{"compound": "RbKAg2Te2", "space_group": "P-3m1", "system": "(11-20) surface plane, 9.5 Å thick layer", "method": "GGA-PBEsol", "surface energy per unit area [J/m^2]": 0.36}